Calculated properties

Crystal  Space group  System  Functional  Remark  Result
amorphous In-Ga oxide (In:Ga = 1:5)  -  O atom (neighbours Ga at 1.81 Å (which has 3 O), Ga at 1.89 Å (4 O), In at 2.36 Å (6 O); 2.26 Å from the defect) at an O vacancy (charge +1; the missing O was bonded to 3 Ga; nearest metals Ga at 1.7 Å, Ga at 1.9 Å, Ga at 2.3 Å, In at 3.5 Å and Ga at 3.7 Å)  HSE06 on r2SCAN geometries  a learned potential made the glass; this form is never the stable one in HSE06  net s spin on the atom (in its PAW sphere) 0.004 electrons; net p spin on the atom (in its PAW sphere) 0.083 electrons
RuAl  Pm-3m  (111) surface, outer planes as cut: Ru/Al/Ru/Al at depths of 0.0/0.9/1.7/2.6 Å  optB88-vdW//rev-vdW-DF2  not checked against measurements  surface energy (at mid-range chemical potentials) 3.4 J/m²
anatase-structured TiO2–SnO2 ordered as a (001) superlattice  -  1 and 1 cation planes in turn, stress-free, space group I-4m2, the ideal anatase cell's axes a ≤ b  DFT (LDA)  not checked against measurements  lattice constant a 3.811 Å; lattice constant b 3.811 Å; lattice constant c 10.208 Å; volume per formula unit 37.06 Å³
hydroxylated (101) surface of α-cristobalite SiO2, 4.9 OH nm⁻², all single silanols  -  reaction O-H* + GaEt3 → O-GaEt2* + C2H6 (first ligand exchange), 1.63 nm² cell  r2SCAN+rVV10  -  zero-point correction to the activation barrier (from the adsorbed state) -0.12 eV; zero-point correction to the transition-state energy (relative to the separated reactants) -0.07 eV; zero-point correction to the adsorption energy before reaction 0.04 eV; zero-point correction to the reaction energy (from the separated reactants to the separated products) 0.02 eV
reaction in water in which H2O2, acting with the F⁻ anion, oxidizes the Ge–Si bond of GeH2(SiH3)-SiH3 (a molecular model of SiGe)  -  3 further explicit waters, etchant at 1 mol/L, its parts already together, multistep oxidation  LC-ωPBE-D3(BJ)/SMD//B3LYP-D4  this method missed its lab check  Gibbs energy of the fourth transition state relative to the separated reactants (Ge-O forms, O-O breaks and H transfer, 25 °C) 136.4 kJ/mol; Gibbs energy of the product complex relative to the separated reactants (25 °C) -384.1 kJ/mol
Ru(acac)3 adsorbed on Ru(0001) precovered with 13.2 Al per nm²  -  1.59 nm² cell, acac: acetylacetonate  rev-vdW-DF2  the search may have missed a lower arrangement of the layer  net Bader charge on the adsorbate -0.08 e; work function change on adsorption -0.55 eV; highest harmonic wavenumber of the adsorbate 3106 cm-1
ordered Hf0.5Zr0.5O2  Pc, #7  Co on the Hf site, net spin 4 μB at charge +1 and 5 μB at charge 0, in a metastable form at charge +1  HISS  the same atoms are lower as another defect; may be a broken-symmetry spin state; such values missed their lab check  emission width at 0 K (electron capture at charge +1) 0.55 eV
amorphous In-Ga-Zn-O (In:Ga:Zn = 4:1:1)  -  O atom (bonded to 3 In and 1 Ga; 3.22 Å from the defect) at interstitial H (charge -1; as a hydroxyl; nearest metals Ga at 2.5 Å, Zn at 2.7 Å, In at 2.7 Å, Zn at 3.1 Å and In at 3.2 Å)  DFT-r2SCAN  such values missed their lab check; a learned potential made the glass; it may ionize in a larger cell; metals trap two of the electrons, and in HSE06 such forms are almost never as stable as charge +1  quadrupole coupling C_Q of ¹⁷O -2.60 MHz; field-gradient asymmetry η 0.64
bond scission of adsorbed BHCl2 that gives BCl2* and H* on nickel (111)  -  -  harmonic transition-state theory on rev-vdW-DF2  this method missed its lab check on barriers  log10 of the forward rate constant in s⁻¹ (200 °C) 12.0; log10 of the forward rate constant in s⁻¹ (300 °C) 12.4; log10 of the forward rate constant in s⁻¹ (400 °C) 12.6; log10 of the backward rate constant in s⁻¹ (300 °C, per site at unit coverages) 10.1; log10 of the reaction probability per collision from the gas (300 °C) 0.0
bond scission of adsorbed HCOOH that gives CHOH* and O* on molybdenum (110)  -  -  harmonic transition-state theory on r2SCAN+rVV10//rev-vdW-DF2  the same calculation in rev-vdW-DF2 missed its lab check on barriers  log10 of the forward rate constant in s⁻¹ (200 °C) 9.1; log10 of the forward rate constant in s⁻¹ (300 °C) 9.8; log10 of the forward rate constant in s⁻¹ (400 °C) 10.3; log10 of the backward rate constant in s⁻¹ (300 °C, per site at unit coverages) -1.7; log10 of the reaction probability per collision from the gas (300 °C) 0.0
a single Rh adatom at an A step (with a square microfacet), with Ru in every second site of its edge, of Rh(111)  -  -  transition-state theory on RPBE with PBEsol's prefactor  the same calculation in r2SCAN+rVV10 missed its lab check on barriers; the slab's magnetism may be an artefact; the added element's arrangement is assumed  rate per path of descending the step by a hop (25 °C) 33000 s⁻¹; rate per path of descending the step by a hop (100 °C) 1.2e+06 s⁻¹; rate per path of descending the step by a hop (250 °C) 7.8e+07 s⁻¹; rate per path of descending the step by a hop (400 °C) 7.7e+08 s⁻¹
non-crystalline Al2O3 with 7.2 surface OH groups per square nanometer  -  reaction O-H* + MoO2Cl2 → O-MoO2Cl* + HCl at a full inhibitor layer of trichloro(propyl)silane (bound by Si(nPr)Cl3 + H* → SiC3H7Cl2* + HCl; 2.7 per nm²), less one molecule per cell,, 1.11 nm² cell, gas at 10 Pa  transition-state theory on HSE06-D3(BJ)//r2SCAN+rVV10  not checked against measurements; one patch of a glass that a learned potential made; the slab has a lower form; with estimated vibrations  Arrhenius activation energy of desorption of the gaseous product (400 °C) 0.53 eV; log10 of the rate constant of desorption of the gaseous product in s⁻¹ (400 °C) 12.2